| Formula | Space group | Case | Theory | Remark | E_b of the most stable configuration found (E_b > 0 for attraction) [eV] |
|---|---|---|---|---|---|
| Cu | Fm-3m, no. 225 | Zr_Cu-C_i pair, 108-site supercell | r2SCAN | not checked against measurements | 0.506 |